Simulation summary

We ran r2SCAN+rVV10 on a top Co atom (originally bonded to 5 Cl) carrying 1 C2H5 (the surface has 1 Cl fewer) on CoCl2(10-14) slab (1.49 nm² cell) (remark: another spin state is close in energy; its electronic state is in doubt) and found that its q_Bader(Co) is 1.05 e, its overall QTAIM (Bader) charge of the ligands is -0.03 e, its Δz(Co), outward positive is 0.06 Å, its minimum Co-surface bond length is 2.26 Å and its number of bonds still linking the Co atom to the surface is 4.